Q: What does r2SCAN+rVV10 give for adsorbed HI on a fluorinated monoclinic HfO2 (-111) surface carrying 18.3 F atoms per nm² (non-dissociative adsorption, θ = 0.76 nm⁻²) (remark: the surface is metastable, as it has a lower form; a bond of the surface opens)?
A: The shortest bond from adsorbate I to surface Hf is 3.55 Å and the largest-magnitude change in I-H bond length on adsorption (signed) is 0.007 Å.

Q: What does rev-vdW-DF2 give for SiHI2/HfSi(210) (Si termination, lattice parameters b < c < a) (remark: an adsorbate has partly split)?
A: The shortest I–Hf bond length between adsorbate and surface is 2.82 Å, the d_min(Si_ads-Si_surf) is 2.37 Å, the shortest Si–Hf bond length between adsorbate and surface is 3.15 Å, the shortest H–Hf bond length between adsorbate and surface is 2.10 Å, the longest intra-adsorbate I-Si bond length is 3.06 Å and the intramolecular Si–H bond length of the adsorbed species is 1.61 Å.